Within TASK on r²SCAN geometries, InGaZnO4 (R3m) with Ce on 25% of the Ga sites (3.1×10²¹ cm⁻³) (crystal with Ga and Zn in separate layers, periodic array of neutral dopants, at the undoped r2SCAN lattice, no spin-orbit coupling) (remark: the same calculation in HSE06 missed its lab check; the band is ill-defined, so it's taken as rigid; dopant states pin the Fermi level, so the carrier count is an estimate) is found to have a Fermi level above the valence band edge of 3.334 eV and a rise of the absorption edge of 0.671 eV. Within HSE06 on r²SCAN geometries, rhombohedral InGaZnO$_4$ (R3m) with F substituting for 2.78% of the O (1.4×10²¹ dopants per cm³) (crystal with Ga and Zn in separate layers, periodic array of neutral dopants, site beside 1 Ga and 3 Zn, at the undoped r2SCAN lattice, site symmetry m, no spin-orbit coupling) (remark: this method missed its lab check; another form is close in energy, and other methods may prefer it) is found to have a Fermi level above the valence band edge of 4.256 eV, a rise of the absorption edge of 1.273 eV, an optical effective mass of the electrons of 0.444 m_e and a unscreened plasma energy of 2.06 eV. Within r2SCAN, InGaZnO4 (R3m) with Zr on 25% of the In sites (3.1×10²¹ cm⁻³) (crystal with Ga and Zn in separate layers, periodic array of neutral dopants, at the undoped r2SCAN lattice, no spin-orbit coupling) (remark: the same calculation in HSE06 missed its lab check; the Fermi level is uncertain) is found to have a Fermi level above the valence band edge of 3.704 eV and a rise of the absorption edge of 1.960 eV. Within LAK on r²SCAN geometries, As-substituted Si$_3$Ge (P-4m2, 2.08% of Ge atoms replaced, dopant density 2.5×10²⁰ cm⁻³) (periodically doped ordered alloy, neutral impurities, r2SCAN cell parameters from before doping, excluding SOC) (remark: the same calculation in HSE06 missed its lab check; the sampled k-points may miss some valleys) is found to have a Fermi level above the valence band edge of 1.111 eV, an optical effective mass of the electrons of 0.456 m_e and a unscreened plasma energy of 0.872 eV. Within HSE06 on r²SCAN geometries, heavily germanium-doped In$_2$O$_3$ (Ia-3) with 6.25% indium-site substitution (1.9×10²¹ cm⁻³) (ordered array of neutral impurities, 6 nearest-neighbor O, pure host's r2SCAN lattice, local symmetry -3, spin-orbit coupling neglected) (remark: this method missed its lab check; another form is close in energy, and other methods may prefer it) is found to have a Fermi level above the valence band edge of 4.055 eV, a rise of the absorption edge of 1.494 eV, an optical effective mass of the electrons of 0.429 m_e and a unscreened plasma energy of 2.48 eV. Within r2SCAN, heavily zirconium-doped In$_2$O$_3$ (Ia-3) with 6.25% indium-site substitution (1.9×10²¹ cm⁻³) (ordered array of neutral impurities, 6 nearest-neighbor O, pure host's r2SCAN lattice, local symmetry 2, spin-orbit coupling neglected) (remark: the same calculation in HSE06 missed its lab check; another form is close in energy, and other methods may prefer it) is found to have a Fermi level above the valence band edge of 3.430 eV, a rise of the absorption edge of 1.807 eV, an optical effective mass of the electrons of 0.485 m_e and a unscreened plasma energy of 2.33 eV. β-Ga2O3 (C2/m) with Br on 5.56% of the O sites (3.2×10²¹ cm⁻³) (periodic array of neutral dopants, site beside 3 Ga (1 of them tetrahedral), at the undoped r2SCAN lattice, no spin-orbit coupling) was studied in LAK on r²SCAN geometries (remark: the same calculation in HSE06 missed its lab check; forms that distort the whole host were lower), where its Fermi level above the valence band edge equals 4.743 eV, its rise of the absorption edge equals 1.510 eV, its optical effective mass of the electrons equals 0.650 m_e and its unscreened plasma energy equals 2.59 eV. Within LAK on r²SCAN geometries, antimony-doped silicon (Fd-3m) with a substitutional dopant concentration of 2.3×10²⁰ cm⁻³ (0.463 at.%) (periodic neutral impurities, r2SCAN lattice of the undoped host, spin-orbit coupling neglected) (remark: the same calculation in HSE06 missed its lab check) is found to have a Fermi level above the valence band edge of 1.239 eV, an optical effective mass of the electrons of 0.327 m_e and a unscreened plasma energy of 0.984 eV. InGaZnO4 (R3m) with Al on 11.1% of the Zn sites (1.4×10²¹ cm⁻³) (crystal with Ga and Zn in separate layers, periodic array of neutral dopants, at the undoped r2SCAN lattice, no spin-orbit coupling) was studied in TASK on r²SCAN geometries (remark: the same calculation in HSE06 missed its lab check), where its Fermi level above the valence band edge equals 3.987 eV, its rise of the absorption edge equals 1.331 eV, its optical effective mass of the electrons equals 0.478 m_e and its unscreened plasma energy equals 1.98 eV. InP (F-43m) with a substitutional silicon concentration of 1.2×10²¹ cm⁻³ (6.25% of the indium sublattice) (regular array of uncharged dopant atoms, r2SCAN+rVV10-optimized cell of the undoped host, spin-orbit effects omitted) was studied in TASK on r²SCAN geometries (remark: the same calculation in HSE06 missed its lab check; the sampled k-points may miss some valleys), where its Fermi level above the valence band edge equals 2.475 eV, its rise of the absorption edge equals 0.774 eV, its optical effective mass of the electrons equals 0.326 m_e and its unscreened plasma energy equals 2.28 eV. Within HSE06 on r²SCAN geometries, InAs (F-43m) with a substitutional tellurium concentration of 1.1×10²¹ cm⁻³ (6.25% of the arsenic sublattice) (regular array of uncharged dopant atoms, r2SCAN+rVV10-optimized cell of the undoped host, spin-orbit effects omitted) (remark: this method missed its lab check; the sampled k-points may miss some valleys) is found to have a Fermi level above the valence band edge of 1.892 eV, a rise of the absorption edge of 1.628 eV, an optical effective mass of the electrons of 0.247 m_e and a unscreened plasma energy of 2.49 eV. SnO2 (P42/mnm) with As on 6.25% of the Sn sites (1.7×10²¹ cm⁻³) (periodic array of neutral dopants, at the undoped r2SCAN lattice, no spin-orbit coupling) was studied in TASK on r²SCAN geometries (remark: the same calculation in HSE06 missed its lab check; the Fermi level is uncertain), where its Fermi level above the valence band edge equals 3.298 eV and its rise of the absorption edge equals 0.882 eV. Within r2SCAN, rhombohedral InGaZnO$_4$ (R3m) with Sn substituting for 11.1% of the Ga (1.4×10²¹ dopants per cm³) (Ga and Zn ordered into separate layers, periodic impurities in the neutral charge state, lattice vectors from r2SCAN before doping, SOC off) (remark: the same calculation in HSE06 missed its lab check) is found to have a Fermi level above the valence band edge of 2.898 eV, a rise of the absorption edge of 1.162 eV, an optical effective mass of the electrons of 0.472 m_e and a unscreened plasma energy of 1.99 eV. Within TASK on r²SCAN geometries, ZnO (P63mc) with F on 1.39% of the O sites (5.9×10²⁰ cm⁻³) (periodic array of neutral dopants, at the undoped r2SCAN lattice, no spin-orbit coupling) (remark: the same calculation in HSE06 missed its lab check) is found to have a Fermi level above the valence band edge of 2.807 eV, a rise of the absorption edge of 0.833 eV, an optical effective mass of the electrons of 0.400 m_e and a unscreened plasma energy of 1.42 eV. Within LAK on r²SCAN geometries, ZnO (P63mc) with Y on 6.25% of the Zn sites (2.6×10²¹ cm⁻³) (periodic array of neutral dopants, at the undoped r2SCAN lattice, no spin-orbit coupling) (remark: the same calculation in HSE06 missed its lab check) is found to have a Fermi level above the valence band edge of 3.182 eV, a rise of the absorption edge of 1.946 eV, an optical effective mass of the electrons of 0.579 m_e and a unscreened plasma energy of 2.51 eV. Within LAK on r²SCAN geometries, InP (F-43m) with Te on 6.25% of the P sites (1.2×10²¹ cm⁻³) (periodic array of neutral dopants, at the undoped r2SCAN+rVV10 lattice, no spin-orbit coupling) (remark: the same calculation in HSE06 missed its lab check; the sampled k-points may miss some valleys) is found to have a Fermi level above the valence band edge of 2.495 eV, a rise of the absorption edge of 0.995 eV, an optical effective mass of the electrons of 0.323 m_e and a unscreened plasma energy of 2.29 eV.